Crystal & Symmetry & Method & Remark & Highest Γ-point phonon frequency [cm-1] \\
\hline
AgCu7 & Fm-3m & DFT-PBEsol & without LO-TO splitting & 269 \\